Computed values

[HISS] Hg4PbSe5 (space group Imm2, No. 44), (1 0 0) surface plane, film thickness 8.8 Å: calculated band gap = 1.75 eV
[DFT (PBEsol)] AlCu5 (space group P-62m, No. 189), (10-10) surface plane, film thickness 11.5 Å: average DOS within approximately ±0.2 eV of the Fermi level = 0.379 states/eV per atom
[DFT (r2SCAN)] SnTi3 (space group Pm-3n, No. 223), Cd_Sn center, 1/8 substitution: average DOS within approximately ±0.4 eV of the Fermi level = 1.395 states/eV per atom
[DFT (PBEsol)] FeMgLiO3 (space group C2, No. 5), V_Fe^0 center, 36-atom supercell, referenced to the pure elements (remark: doubtful): energy of formation = 1.65 eV
[hybrid DFT (HSE06)] gamma-Mg2GeO4, Ga_Ge center, 1/8 substitution (remark: doubtful: it includes the strain energy of another functional's geometry): substitution energy E_sub = 3.08 eV
[LDA+U] VTi3O8 (space group P2/m, No. 10): maximum atom-resolved spin moment = 1.006 Bohr magnetons
[mBEEF] Cu3Pt (space group I4/mmm, No. 139), Au_Cu center (site 2 of 2), 1/24 substitution (remark: doubtful: it includes the strain energy of another functional's geometry): substitution energy E_sub = 0.29 eV
[DFT (PBEsol)] Y3CoTe (space group P21/m): bulk modulus K = 64 GPa
[DFT (LDA)] Hf5Ge3 (space group P6_3/mcm, No. 193), La_Hf center (8-fold site), 1/20 substitution: average DOS within approximately ±0.4 eV of the Fermi level = 0.553 states/eV per atom
[DFT (r2SCAN)] Rh6Nb7 (space group R-3m, No. 166), (10-11) surface plane, film thickness 4.4 Å: surface formation energy = 2.62 J/m2
[DFT (PBEsol)] Au9Ti (space group C2/m, No. 12), (0 1 0) surface plane, film thickness 4.0 Å: workfunction = 4.96 eV
[DFT (r2SCAN)] TiAu2 (space group I4/mmm), Mg substituting for Ti, 20% Mg: lattice constant a = 3.448 Å, cell parameter along the c axis = 8.538 Å, average distance from the impurity site to the 10 nearest atoms = 2.864 Å, atomic volume change ΔΩ/Ω0 = 0.300 %
[HSE06+D3(BJ)] InSiTe3 (space group P-31m, No. 162), Bi_Te center, 1/18 substitution: calculated energy separation between the highest filled and lowest empty states = 0.000 eV
[HISS+SOC] Ba4PBiO (space group I4mm, No. 107), (1 0 0) surface plane, film thickness 10.2 Å: electron affinity = 1.49 eV
[SOGGA11] BaSr2Cu (space group R3m): average DOS within approximately ±0.4 eV of the Fermi level = 1.117 states/eV per atom
[hybrid DFT (HSE06)] alpha-cristobalite GeO2 (space group P4_12_12, No. 92), P_O center, 1/16 substitution: cell parameter along the c axis = 7.292 Å, average distance from the impurity site to the 2 nearest atoms = 2.280 Å, atomic volume change ΔΩ/Ω0 = 5.870 %
[hybrid DFT (HSE06)] C15 LaRh2 (space group Fd-3m), Ag substituting for Rh, 1 in 16: substitution energy E_sub = 1.11 eV
[rev-vdW-DF2] Mo2S3Te, Re_Mo center (next to 4 S and 2 Te) in a sheet, 1/12 substitution (remark: doubtful): workfunction = 4.75 eV
[DFT (PBEsol)] Ag2MgGeSe4 (space group I-4, No. 82), (1 0 0) surface plane, film thickness 8.9 Å: surface formation energy = 0.48 J/m2
[r2SCAN+D3(BJ)] 2H-NbS2, Rh_Nb center, 1/8 substitution (remark: doubtful: it includes the strain energy of another functional's geometry): substitution energy E_sub = 1.82 eV
[DFT (r2SCAN)] MoNi2Si2 (space group P4/mbm): average DOS within approximately ±0.2 eV of the Fermi level = 0.136 states/eV per atom
[DFT (r2SCAN)] Co2CsP2 (space group I4/mmm, No. 139), (1 0 0) surface plane, film thickness 7.3 Å: calculated band gap = 0.00 eV
[hybrid DFT (HSE06)] CaLaPt4Sn2 (space group P-6m2), Sb substituting for Sn, 1 in 8: average DOS within approximately ±0.4 eV of the Fermi level = 0.405 states/eV per atom
[BEEF-vdW] B4AlSbP2As2 (space group Imm2): E_f = 0.01 eV per atom